According to DFT-PBEsol, Li2H4O2BrI (space group Pmm2) (+0.5% uniaxial strain along [001]) has a lowest zone-centre optic mode frequency (negative when imaginary) of 45.62 cm⁻¹, a direction-averaged optical dielectric constant of 3.287 and a direction-averaged n(0) of 1.813.
According to DFT-HSE06, CrMo$_3$Ru$_2$ (space group R$\bar{3}$m, No. 166) (+2.4% biaxial strain in the (11-20) plane) has a lowest zone-centre optic mode frequency (negative when imaginary) of 53.68 cm⁻¹.
According to DFT-PBEsol, BaTiAs2 (space group P63/mmc) has a lowest zone-centre optic mode frequency (negative when imaginary) of 67.78 cm⁻¹.
According to DFT-PBEsol, HgZn$_3$STe$_3$ (space group P3m1, No. 156) (+0.8% biaxial strain in the (10-10) plane) has a lowest zone-centre optic mode frequency (negative when imaginary) of 22.37 cm⁻¹.
At the DFT-PBEsol level, WAl$_2$ (space group Cmcm, No. 63) shows a lowest zone-centre optic mode frequency (negative when imaginary) of 124.3 cm⁻¹.
According to r²SCAN+rVV10, SnZnS2 (space group R3m) (at 1 GPa) has a lowest zone-centre optic mode frequency (negative when imaginary) of 44.93 cm⁻¹.
According to DFT-HSE06, Be$_2$Mg$_2$SeTe$_3$ (space group R3m, No. 160) has a lowest zone-centre optic mode frequency (negative when imaginary) of 31.21 cm⁻¹.
At the DFT-r2SCAN level, cesium hydrogen sulfide (CsHS) (space group P2$_1$/m, No. 11) (+1% biaxial strain in the (010) plane) shows a lowest zone-centre optic mode frequency (negative when imaginary) of 22.66 cm⁻¹, a direction-averaged optical dielectric constant of 2.670 and a direction-averaged n(0) of 1.634.
According to PET-OMat-S (machine-learned potential), BaIn$_2$P$_2$ (space group R$\bar{3}$m, No. 166) has a lowest zone-centre optic mode frequency (negative when imaginary) of 57.26 cm⁻¹.
According to DFT-PBEsol, Rb2MnCl5Br (space group I4mm) has a lowest zone-centre optic mode frequency (negative when imaginary) of 40.92 cm⁻¹.
According to DFT-PBEsol, CaMg$_6$La (space group P$\bar{6}$m2, No. 187) has a lowest zone-centre optic mode frequency (negative when imaginary) of 51.20 cm⁻¹, a phonon-limited in-plane resistivity ρ$_{ab}$ at 300 K of 77.96 micro-ohm cm, a c-axis electron-phonon resistivity at 300 K of 102.3 micro-ohm cm, an EPC constant λ of 0.684 and an electronic mean free path at T = 300 K of 2.566 nm.
According to DFT-PBEsol, SrLaPt$_2$As$_2$ (space group P$\bar{3}$m1, No. 164) has a lowest zone-centre optic mode frequency (negative when imaginary) of 39.36 cm⁻¹, a phonon-limited in-plane resistivity ρ$_{ab}$ at 300 K of 16.74 micro-ohm cm, a c-axis electron-phonon resistivity at 300 K of 754.4 micro-ohm cm, an EPC constant λ of 0.286 and an electronic mean free path at T = 300 K of 12.16 nm.
According to DFT-r2SCAN, NbAuLi (space group Cmme, No. 67) (at 6 GPa) has a lowest zone-centre optic mode frequency (negative when imaginary) of 48.23 cm⁻¹.
According to DFT-PBEsol, LiCa$_4$Ga$_3$N$_6$ (space group Im$\bar{3}$m, No. 229) has a lowest zone-centre optic mode frequency (negative when imaginary) of -140.4 cm⁻¹.
At the PET-OMat-S (machine-learned potential) level, Ir$_2$FeNi (space group I$\bar{4}$m2, No. 119) shows a lowest zone-centre optic mode frequency (negative when imaginary) of 121.7 cm⁻¹.
At the DFT-PBEsol level, ZnGaPS (space group R3m) shows a lowest zone-centre optic mode frequency (negative when imaginary) of 73.45 cm⁻¹, a direction-averaged optical dielectric constant of 8.192, a direction-averaged lattice contribution to the thermal conductivity at 300 K of 34.07 W/mK, a κ$_L$ (⊥ c, 300 K) of 32.88 W/mK, a mean κ$_{lat}$ of the monoisotopic crystal at T = 300 K of 35.82 W/mK and a direction-averaged n(0) of 2.862.